At the HSE06 level, monoclinic (P21/c) ZrO2 with La on 6.25% of the cation sites, compensating vacancies on 1.56% of the O sites and uncompensated vacancies on 3.12% of the O sites (stress-free, one quasi-random Zr30La2O61 cell) (remark: not checked against measurements) shows a mean static permittivity (at fixed strain) of 20.4, a mean optical permittivity of 4.92, a lowest principal static permittivity (at fixed strain) of 17.2, a middle principal static permittivity (at fixed strain) of 21.1 and a highest principal static permittivity (at fixed strain) of 23.0.
According to PBEsol, P21/c ZrO<sub>2</sub> with 6.25% of the cations replaced by Y, charge-balanced by O vacancies at 1.56% site concentration (in-plane lattice fixed to the polar phase's (001) plane at +3% biaxial strain, most stable orientation of this phase, one Zr<sub>30</sub>Y<sub>2</sub>O<sub>63</sub> special quasirandom structure) (remark: not checked against measurements) has a mean static permittivity (at fixed strain) of 20.6, a static permittivity normal to the film (at fixed strain, with its long axis in the film's plane and its twofold axis in the film's plane) of 22.4, a mean optical permittivity of 5.18, a lowest principal static permittivity (at fixed strain) of 18.0, a middle principal static permittivity (at fixed strain) of 21.4 and a highest principal static permittivity (at fixed strain) of 22.5.
At the PBEsol level, a perovskite cell of 8 SrTiO<sub>3</sub> units with 4 of its strontium atoms replaced by barium (one quasi-random cell, (001) film at -1% biaxial strain, space group P42mc, pseudocubic axes a ≤ b, single domain at 0 K and fixed strain) (remark: the same calculation in r2SCAN+rVV10 missed its lab check; for one orientation of the dopants; the cell is polar, so this may be a frozen ferroelectric's response; omits the quantum motion that keeps real SrTiO3 non-polar) shows a mean static permittivity of 345, a static permittivity normal to the film of 40.5, a static permittivity along a of 498, a static permittivity along b of 498 and a static permittivity along c of 40.5.
According to r2SCAN, lutetium-doped HfO<sub>2</sub> in the polar Pca2_1 phase, Lu on 6.25% of cation sites with compensating V_O on 1.56% of O sites ((001) film, in-plane biaxial strain 0%, a single quasi-random Hf<sub>30</sub>Lu<sub>2</sub>O<sub>63</sub> configuration) (remark: not checked against measurements) has a mean static permittivity (at fixed strain) of 21.4, a static permittivity normal to the film (at fixed strain) of 22.2, a mean optical permittivity of 4.65, a static permittivity along the long axis a (at fixed strain) of 18.9, a static permittivity along b (at fixed strain) of 22.9 and a static permittivity along the polar axis c (at fixed strain) of 22.2.
At the r²SCAN+rVV10 level, lanthanum-doped Hf<sub>0.5</sub>Zr<sub>0.5</sub>O<sub>2</sub> in the polar Pca2_1 phase, La on 12.5% of cation sites with compensating V_O on 3.12% of O sites ((111) film, in-plane biaxial strain 0%, a single quasi-random Hf<sub>14</sub>Zr<sub>14</sub>La<sub>4</sub>O<sub>62</sub> configuration) (remark: not checked against measurements) shows a mean static permittivity (at fixed strain) of 27.8, a static permittivity normal to the film (at fixed strain) of 26.5, a mean optical permittivity of 4.80, a static permittivity along the long axis a (at fixed strain) of 24.5, a static permittivity along b (at fixed strain) of 26.1 and a static permittivity along the polar axis c (at fixed strain) of 32.8.
At the LDA level, a perovskite cell of 8 BaTiO<sub>3</sub> units with 1 of its titanium atoms replaced by germanium (single-domain R3m phase at 0 K, strain fixed at the stress-free geometry, pseudocubic a ≤ b ≤ c) (remark: the same calculation in r2SCAN+rVV10 missed its lab check; the cell is polar, so this may be a frozen ferroelectric's response) shows a mean static permittivity of 113, a static permittivity along a of 113, a static permittivity along b of 113 and a static permittivity along c of 113.
According to PBEsol, tetragonal ZrO<sub>2</sub> (P42/nmc) containing 12.5 at.% Ge (cation basis) aggregated on adjacent cation sites (σ = 0, Zr<sub>28</sub>Ge<sub>4</sub>O<sub>64</sub> supercell) (remark: the same calculation in r2SCAN+rVV10 missed its lab check) has a mean static permittivity (at fixed strain) of 39.4, a lowest principal static permittivity (at fixed strain) of 20.4, a middle principal static permittivity (at fixed strain) of 46.9 and a highest principal static permittivity (at fixed strain) of 50.8.
At the LDA level, barium-doped HfO<sub>2</sub> in the polar Pca2_1 phase, Ba on 3.12% of cation sites with compensating V_O on 1.56% of O sites ((111) film, in-plane biaxial strain +3%, a single quasi-random Hf<sub>31</sub>BaO<sub>63</sub> configuration) (remark: not checked against measurements) shows a mean static permittivity (at fixed strain) of 25.3, a static permittivity normal to the film (at fixed strain) of 22.8, a mean optical permittivity of 5.11, a static permittivity along the long axis a (at fixed strain) of 21.7, a static permittivity along b (at fixed strain) of 27.1 and a static permittivity along the polar axis c (at fixed strain) of 27.0.
According to LDA, indium-doped ZrO<sub>2</sub> in the polar Pca2_1 phase, In on 12.5% of cation sites with compensating V_O on 3.12% of O sites (zero pressure, one Zr<sub>28</sub>In<sub>4</sub>O<sub>62</sub> SQS) has a mean static permittivity (at fixed strain) of 25.0, a static permittivity along the long axis a (at fixed strain) of 21.0, a static permittivity along b (at fixed strain) of 24.8 and a static permittivity along the polar axis c (at fixed strain) of 29.2.
According to PBEsol, monoclinic (P21/c) HfO2 with Si on 6.25% of the cation sites (stress-free, one quasi-random Hf30Si2O64 cell) has a mean static permittivity (at fixed strain) of 18.0, a lowest principal static permittivity (at fixed strain) of 15.6, a middle principal static permittivity (at fixed strain) of 18.3 and a highest principal static permittivity (at fixed strain) of 20.1.
At the r²SCAN+rVV10 level, Hf<sub>0.5</sub>Zr<sub>0.5</sub>O<sub>2</sub> in the tetragonal P42/nmc phase (in-plane lattice fixed to the polar phase's (011) plane at 0% biaxial strain, most stable orientation of this phase, one Hf<sub>16</sub>Zr<sub>16</sub>O<sub>64</sub> special quasirandom structure) (remark: this method missed its lab check; functionals disagree widely) shows a mean static permittivity (at fixed strain) of 68.9, a static permittivity normal to the film (at fixed strain, with its fourfold axis in the film's plane) of 101.3, a lowest principal static permittivity (at fixed strain) of 17.4, a middle principal static permittivity (at fixed strain) of 88.0 and a highest principal static permittivity (at fixed strain) of 101.3.
At the LDA level, TiO<sub>2</sub> anatase ((112) epilayer, biaxial strain -0.5%, SG C2/c, parent anatase axes, a ≤ b, single domain, T = 0 K, const. strain) (remark: the same calculation in r2SCAN+rVV10 missed its lab check) shows a mean static permittivity of 44.0, a static permittivity normal to the film of 48.0, a static permittivity along a of 52.4, a static permittivity along b of 52.4 and a static permittivity along c of 27.2.
According to LDA, a perovskite cell of 4 SrTiO<sub>3</sub> units with 1 of its titanium atoms replaced by hafnium (single-domain (001) film strained to match SrRuO<sub>3</sub>, space group P1, pseudocubic frame with a ≤ b, at 0 K and constant strain) (remark: the same calculation in r2SCAN+rVV10 missed its lab check; functionals give different space groups; for one orientation of the dopants; the cell is polar, so this may be a frozen ferroelectric's response; omits the quantum motion that keeps real SrTiO3 non-polar) has a mean static permittivity of 150, a static permittivity normal to the film of 48.3, a static permittivity along a of 200, a static permittivity along b of 201 and a static permittivity along c of 48.3.
According to HSE06, Gd-doped, O-deficient tetragonal Hf<sub>0.5</sub>Zr<sub>0.5</sub>O<sub>2</sub> (P42/nmc) with Gd on 6.25% of cation sites and compensating vacancies on 1.56% of O sites (zero pressure, one Hf<sub>15</sub>Zr<sub>15</sub>Gd<sub>2</sub>O<sub>63</sub> SQS) (remark: the same calculation in r2SCAN+rVV10 missed its lab check; the tetragonal cell is distorted, and is tetragonal only on average; the cell is held, and may deform if free) has a mean static permittivity (at fixed strain) of 35.6, a lowest principal static permittivity (at fixed strain) of 21.6, a middle principal static permittivity (at fixed strain) of 40.0 and a highest principal static permittivity (at fixed strain) of 45.4.
According to HSE06, P21/c ZrO<sub>2</sub> with 9.38% of the cations replaced by Mn, charge-balanced by O vacancies at 4.69% site concentration (zero pressure, one Zr<sub>29</sub>Mn<sub>3</sub>O<sub>61</sub> SQS) has a mean static permittivity (at fixed strain) of 18.5, a lowest principal static permittivity (at fixed strain) of 16.3, a middle principal static permittivity (at fixed strain) of 19.1 and a highest principal static permittivity (at fixed strain) of 20.2.
At the PBEsol level, tetragonal (P42/nmc) ZrO2 with La on 12.5% of the cation sites, Ge on 6.25% of the cation sites and compensating vacancies on 3.12% of the O sites (stress-free, one quasi-random Zr26La4Ge2O62 cell) (remark: the same calculation in r2SCAN+rVV10 missed its lab check; the tetragonal cell is distorted, and is tetragonal only on average) shows a mean static permittivity (at fixed strain) of 34.8, a lowest principal static permittivity (at fixed strain) of 30.4, a middle principal static permittivity (at fixed strain) of 33.2 and a highest principal static permittivity (at fixed strain) of 40.9.
According to PBEsol, polar orthorhombic (Pca21) Hf0.5Zr0.5O2 with Ce on 6.25% of the cation sites ((111) film at +1% biaxial strain, one quasi-random Hf15Zr15Ce2O64 cell) (remark: not checked against measurements) has a mean static permittivity (at fixed strain) of 26.7, a static permittivity normal to the film (at fixed strain) of 26.0, a mean optical permittivity of 5.49, a static permittivity along the long axis a (at fixed strain) of 23.0, a static permittivity along b (at fixed strain) of 29.3 and a static permittivity along the polar axis c (at fixed strain) of 27.8.
At the HSE06 level, m-phase Hf<sub>0.5</sub>Zr<sub>0.5</sub>O<sub>2</sub> (P21/c) containing gallium at 12.5% and niobium at 12.5% of all cations (zero pressure, one Hf<sub>12</sub>Zr<sub>12</sub>Ga<sub>4</sub>Nb<sub>4</sub>O<sub>64</sub> SQS) shows a mean static permittivity (at fixed strain) of 20.1, a lowest principal static permittivity (at fixed strain) of 16.8, a middle principal static permittivity (at fixed strain) of 20.8 and a highest principal static permittivity (at fixed strain) of 22.8.
According to PBEsol, monoclinic (P21/c) ZrO2 with N on 3.12% of the anion sites and H on 3.12% of the anion sites (σ = 0, Zr<sub>32</sub>O<sub>60</sub>N<sub>2</sub>H<sub>2</sub> supercell) has a mean static permittivity (at fixed strain) of 20.3, a lowest principal static permittivity (at fixed strain) of 17.2, a middle principal static permittivity (at fixed strain) of 21.4 and a highest principal static permittivity (at fixed strain) of 22.4.
According to LDA, tetragonal (P42/nmc) HfO2 with Mo on 12.5% of the cation sites and compensating vacancies on 6.25% of the cation sites (stress-free, one quasi-random Hf26Mo4O64 cell) (remark: the same calculation in r2SCAN+rVV10 missed its lab check; the tetragonal cell is distorted, and is tetragonal only on average; the atoms moved further after the cell was relaxed, which leaves some stress) has a mean static permittivity (at fixed strain) of 35.2, a lowest principal static permittivity (at fixed strain) of 23.0, a middle principal static permittivity (at fixed strain) of 30.8 and a highest principal static permittivity (at fixed strain) of 51.9.
According to r2SCAN, tetragonal (P42/nmc) ZrO2 with Y on 6.25% of the cation sites, Sc on 6.25% of the cation sites and compensating vacancies on 3.12% of the O sites (stress-free, one quasi-random Zr28Y2Sc2O62 cell) (remark: the same calculation in r2SCAN+rVV10 missed its lab check) has a mean static permittivity (at fixed strain) of 41.0, a lowest principal static permittivity (at fixed strain) of 26.4, a middle principal static permittivity (at fixed strain) of 34.4 and a highest principal static permittivity (at fixed strain) of 62.4.
At the LDA level, beryllium-doped ZrO<sub>2</sub> in the polar Pca2_1 phase, Be on 9.38% of cation sites with compensating V_O on 4.69% of O sites (zero pressure, one Zr<sub>29</sub>Be<sub>3</sub>O<sub>61</sub> SQS) (remark: the polar phase is strongly distorted; a more distorted form of the stress-free polar phase is lower) shows a mean static permittivity (at fixed strain) of 23.0, a static permittivity along the long axis a (at fixed strain) of 20.7, a static permittivity along b (at fixed strain) of 22.3 and a static permittivity along the polar axis c (at fixed strain) of 26.0.
At the LDA level, m-phase HfO<sub>2</sub> (P21/c) containing gallium at 9.38% and phosphorus at 9.38% of all cations (zero pressure, one Hf<sub>26</sub>Ga<sub>3</sub>P<sub>3</sub>O<sub>64</sub> SQS) shows a mean static permittivity (at fixed strain) of 16.8, a lowest principal static permittivity (at fixed strain) of 14.6, a middle principal static permittivity (at fixed strain) of 16.3 and a highest principal static permittivity (at fixed strain) of 19.4.
At the PBEsol level, gadolinium-doped ZrO<sub>2</sub> in the polar Pca2_1 phase, Gd on 6.25% of cation sites with compensating V_O on 1.56% of O sites ((001) film, in-plane biaxial strain -3%, a single quasi-random Zr<sub>30</sub>Gd<sub>2</sub>O<sub>63</sub> configuration) (remark: not checked against measurements) shows a mean static permittivity (at fixed strain) of 28.1, a static permittivity normal to the film (at fixed strain) of 36.4, a mean optical permittivity of 5.46, a static permittivity along the long axis a (at fixed strain) of 20.9, a static permittivity along b (at fixed strain) of 27.0 and a static permittivity along the polar axis c (at fixed strain) of 36.4.
At the r²SCAN+rVV10 with PBEsol's Born charges and ε∞ level, perovskite GdScO3 ((001) film at -3% biaxial strain, space group P21/m, pseudocubic axes a ≤ b, single domain at 0 K and fixed strain) (remark: not checked against measurements) shows a mean static permittivity of 24.9, a static permittivity normal to the film of 29.5, a static permittivity along a of 19.1, a static permittivity along b of 26.2 and a static permittivity along c of 29.4.
At the LDA level, SrTiO<sub>3</sub> (perovskite, 4 f.u. cell, 1 La in place of Sr, 1 Al in place of Ti) (lowest arrangement found, (001) film clamped to the lattice of SrVO3, space group P2, pseudocubic axes a ≤ b, single domain at 0 K and fixed strain) (remark: the same calculation in r2SCAN+rVV10 missed its lab check; for one orientation of the dopants; omits the quantum motion that keeps real SrTiO3 non-polar) shows a mean static permittivity of 71.1, a static permittivity normal to the film of 60.8, a static permittivity along a of 59.4, a static permittivity along b of 93.2 and a static permittivity along c of 60.8.
At the r2SCAN level, P21/c HfO<sub>2</sub> with 6.25% of the cations replaced by Er, charge-balanced by O vacancies at 1.56% site concentration (zero pressure, one Hf<sub>30</sub>Er<sub>2</sub>O<sub>63</sub> SQS) shows a mean static permittivity (at fixed strain) of 17.3, a lowest principal static permittivity (at fixed strain) of 14.7, a middle principal static permittivity (at fixed strain) of 17.8 and a highest principal static permittivity (at fixed strain) of 19.4.
According to LDA, a perovskite cell of 8 BaTiO<sub>3</sub> units with 5 of its titanium atoms replaced by tin (one quasi-random cell, stress-free, space group Amm2, pseudocubic axes a ≤ b ≤ c, single domain at 0 K and fixed strain) (remark: the same calculation in r2SCAN+rVV10 missed its lab check) has a mean static permittivity of 26.8, a static permittivity along a of 27.9, a static permittivity along b of 26.3 and a static permittivity along c of 26.3.
At the r²SCAN+rVV10 level, m-phase ZrO<sub>2</sub> (P21/c) containing aluminum at 12.5% and tungsten at 6.25% of all cations (zero pressure, one Zr<sub>26</sub>Al<sub>4</sub>W<sub>2</sub>O<sub>64</sub> SQS) shows a mean static permittivity (at fixed strain) of 22.1, a lowest principal static permittivity (at fixed strain) of 16.3, a middle principal static permittivity (at fixed strain) of 21.3 and a highest principal static permittivity (at fixed strain) of 28.8.
According to LDA, HfO<sub>2</sub> (polar orthorhombic, No. 29) doped with In and Nb on 3.12% and 3.12% of the cation sites respectively (zero pressure, one Hf<sub>30</sub>InNbO<sub>64</sub> SQS) has a mean static permittivity (at fixed strain) of 21.5, a static permittivity along the long axis a (at fixed strain) of 19.4, a static permittivity along b (at fixed strain) of 23.8 and a static permittivity along the polar axis c (at fixed strain) of 21.3.
At the r2SCAN level, m-phase Hf<sub>0.5</sub>Zr<sub>0.5</sub>O<sub>2</sub> (P21/c) containing lutetium at 3.12% and tantalum at 3.12% of all cations (zero pressure, one Hf<sub>15</sub>Zr<sub>15</sub>LuTaO<sub>64</sub> SQS) shows a mean static permittivity (at fixed strain) of 19.0, a lowest principal static permittivity (at fixed strain) of 15.6, a middle principal static permittivity (at fixed strain) of 19.8 and a highest principal static permittivity (at fixed strain) of 21.6.
At the r2SCAN level, P21/c HfO<sub>2</sub> with 3.12% of the cations replaced by Sr, charge-balanced by O vacancies at 1.56% site concentration (zero pressure, one Hf<sub>31</sub>SrO<sub>63</sub> SQS) shows a mean static permittivity (at fixed strain) of 17.8, a lowest principal static permittivity (at fixed strain) of 14.9, a middle principal static permittivity (at fixed strain) of 18.7 and a highest principal static permittivity (at fixed strain) of 19.9.